compound; space group; system; functional; remark; surface energy [J/m2]
cubic TiNbVSn(110) surface; F4̄3m; t_film = 9.1 Å; SevenNet-l3i5 (machine-learned potential); -; 1.19
Cu2GeSe2Te; Imm2; (100) surface, 4.0 Å film; MACE-MPA-0 (machine-learned potential); -; 0.22
HfTi4C2N3; C2/m; (001) surface, 9.7 Å film; PET-OMAD-S (machine-learned potential); -; 2.76
CaCuIn; P-62m; (10-10) surface, 19.1 Å film; r²SCAN; -; 0.94
monoclinic AuAg₄In(100) surface; C2/m; t_film = 4.3 Å; PET-OMat-S (machine-learned potential); -; 0.85
orthorhombic Cs₂AgCuO₄(010) surface; Amm2; t_film = 10.4 Å; HSE; -; 0.15
orthorhombic La₂Cu₂O₅(010) surface; Pbam; t_film = 20.8 Å; HSE; doubtful: it includes the strain energy of another functional's geometry; 0.52
RuIr3; R-3m; (11-20) surface, 8.1 Å film; optB86b-vdW; doubtful: it includes the strain energy of another functional's geometry; 3.39
USb; Fm-3m; (001) surface, 9.1 Å film; rMS-RPBEl; doubtful: it includes the strain energy of another functional's geometry; 0.64
SiN2; Pa-3; (110) surface, 7.9 Å film; PET-OMat-S (machine-learned potential); -; 4.14
Cu2GeSeTe2; Imm2; (010) surface, 12.3 Å film; GGA-PBEsol; -; 0.36
rhombohedral PtNi₂Cu₃(0001) surface; R3̄m; t_film = 18.8 Å; GGA-PBEsol; -; 1.67
hexagonal Mg₄Pt₂InAl(112̄0) surface; P6̄m2; t_film = 9.0 Å; SevenNet-0 (machine-learned potential); -; 0.77
Ti2AlN; P63/mmc; (10-10) surface, 5.1 Å film; GGA-PBEsol; -; 2.57
trigonal SrAg₂Te₂(112̄0) surface; P3̄m1; t_film = 6.9 Å; SevenNet-l3i5 (machine-learned potential); -; 0.33
Hf4NiAl; P4/mcc; (101) surface, 8.1 Å film; SOGGA; doubtful: it includes the strain energy of another functional's geometry; 2.09
monoclinic Pt₇Ag₄(001) surface; C2/m; t_film = 6.7 Å; EAM (force field); -; 2.51
Zr6N5; C2/m; (110) surface, 9.3 Å film; HSE; doubtful: it includes the strain energy of another functional's geometry; 2.34
tetragonal Sc₃Au₂Cu(110) surface; P4/mmm; t_film = 11.7 Å; r²SCAN; -; 1.29
tetragonal HfTiCu(110) surface; P4/nmm; t_film = 6.5 Å; GGA-PBEsol; -; 2.15
hexagonal HfNiAl(101̄0) surface; P6̄2m; t_film = 11.8 Å; r²SCAN; -; 2.43
rhombohedral CdZn₄S₂Te₃(112̄0) surface; R3m; t_film = 6.2 Å; DFT-LDA; doubtful: it includes the strain energy of another functional's geometry; 0.42
orthorhombic In₄AlP₂Sb₃(010) surface; Imm2; t_film = 4.4 Å; GGA-PBEsol; -; 0.45
ε-tungsten semicarbide(112̄0) surface; -; t_film = 5.2 Å; MACE-MPA-0 (machine-learned potential); -; 3.78